When EuPdSn (space group Pnma) is calculated with the free ion's multiplets, the free f ion's effective moment at 300 K is 7.9 μB. When Sm3Lu3MoTe2 (space group P-62m, no. 189) is calculated with the free ion's multiplets, the free f ion's effective moment at 300 K is 1.6 μB. We ran the free ion's multiplets on RbYbLuF6 (space group I4mm) and found that its free f ion's effective moment at 300 K is 0.00 μB. When SmZn2Al2 (space group I4/mmm, no. 139) is calculated with the free ion's multiplets, the free f ion's effective moment at 300 K is 1.6 μB. We ran the free ion's multiplets on Sm2Lu2BiSb (space group I4mm, no. 107) and found that its free f ion's effective moment at 300 K is 1.6 μB. We ran the free ion's multiplets on KSmPdO3 (space group C2/m, no. 12) and found that its free f ion's effective moment at 300 K is 1.6 μB. When cerium dodecaboride (space group Fm-3m, no. 225) is calculated with the free ion's multiplets, the free f ion's effective moment at 300 K is 2.6 μB. When EuZnSi (space group P63/mmc, no. 194) is calculated with the free ion's multiplets, the free f ion's effective moment at 300 K is 7.9 μB.